With PBEsol, we obtain for GaP (gallium phosphide) [#166] ([112̄0]–[11̄00] shear strain: +3%) an average nearest-neighbor distance of 2.280 angstrom, a shortest P nearest-neighbour distance of 2.203 angstrom and a largest P–ligand distance in the first coordination shell of 2.381 angstrom. With HSE06, we obtain for rock-salt yttrium nitride [#225] (uniaxial [001] strain of +1.5%, laterally clamped) an average nearest-neighbor distance of 2.441 angstrom, a shortest N nearest-neighbour distance of 2.441 angstrom and a largest N–ligand distance in the first coordination shell of 2.477 angstrom. Calculations on UFe2P2 [P4/nmm] (+1.5% biaxial strain in the (001) plane, other dimensions held) with PBEsol yield an average nearest-neighbor distance of 2.366 angstrom, a shortest U nearest-neighbour distance of 2.932 angstrom and a largest U–ligand distance in the first coordination shell of 3.404 angstrom. Calculations on Cs₂MoBr₅I [#107] (keeping the Rb₂MoBr₅I lattice) with r2SCAN yield an average nearest-neighbor distance of 2.835 angstrom and a mean Cs-site bond distance (CN = 12) of 3.821 angstrom. Calculations on α-silver gallium oxide [#166] ((0001) in-plane biaxial strain of +2.25%, no out-of-plane cell relaxation) with HSE06 yield an average nearest-neighbor distance of 2.048 angstrom, a shortest Ag nearest-neighbour distance of 2.110 angstrom and a largest Ag–ligand distance in the first coordination shell of 2.110 angstrom. With PBEsol, we obtain for YFe4Cu3O12 [Im-3] (spins tetrahedral) an average nearest-neighbor distance of 1.918 angstrom. With PBEsol, we obtain for Ir₂Cu₅ intermetallic [#166] (keeping the Co₂Cu₅ lattice) an average nearest-neighbor distance of 2.449 angstrom and a mean Ir-site bond distance (CN = 12) of 2.560 angstrom. Calculations on Nb3Au [P4/nmm] (on the lattice of Nb3Cu) with r2SCAN yield an average nearest-neighbor distance of 2.771 angstrom and a mean Au-site bond distance (CN = 14) of 2.953 angstrom. With r2SCAN, we obtain for the nickel selenide Ni₂Se₃ [#148] ((0001) in-plane biaxial strain of -1.5%, no out-of-plane cell relaxation) an average nearest-neighbor distance of 2.384 angstrom, a shortest Se nearest-neighbour distance of 2.377 angstrom and a largest Se–ligand distance in the first coordination shell of 2.438 angstrom. With r2SCAN, we obtain for NiGe₂ (nickel digermanide) [#12] (uniaxial [100] strain of +3%, laterally clamped) an average nearest-neighbor distance of 2.461 angstrom, a shortest Ni nearest-neighbour distance of 2.421 angstrom and a largest Ni–ligand distance in the first coordination shell of 2.619 angstrom. With r2SCAN, we obtain for Hf4TiNbN6 [P3m1] (+5.4% shear strain between [0001] and [1-100]) an average nearest-neighbor distance of 2.160 angstrom, a shortest Nb nearest-neighbour distance of 2.196 angstrom and a largest Nb–ligand distance in the first coordination shell of 2.295 angstrom. With PBEsol, we obtain for Ti₃Sn₅ intermetallic [#47] (keeping the Ti₃In₅ lattice) an average nearest-neighbor distance of 2.891 angstrom and a mean Sn-site bond distance (CN = 12) of 3.013 angstrom. With PBEsol, we obtain for Ir₂PtMn intermetallic [#47] (keeping the Co₂PtMn lattice) an average nearest-neighbor distance of 2.482 angstrom and a mean Ir-site bond distance (CN = 12) of 2.546 angstrom. Calculations on AsSb₅ [#8] ((001) in-plane biaxial strain of -2.4%, no out-of-plane cell relaxation) with r2SCAN+D3(BJ) yield an average nearest-neighbor distance of 2.758 angstrom, a shortest As nearest-neighbour distance of 2.664 angstrom and a largest As–ligand distance in the first coordination shell of 2.688 angstrom. With r2SCAN, we obtain for Ni₃Cu₃Ga₂ intermetallic [#47] ((010) in-plane biaxial strain of +3%, no out-of-plane cell relaxation) an average nearest-neighbor distance of 2.544 angstrom, a shortest Cu nearest-neighbour distance of 2.549 angstrom and a largest Cu–ligand distance in the first coordination shell of 2.618 angstrom. Calculations on Ga₂GeTe₄ [#119] (keeping the Sc₂GeTe₄ lattice) with r2SCAN yield an average nearest-neighbor distance of 2.841 angstrom and a mean Ga-site bond distance (CN = 6) of 2.912 angstrom.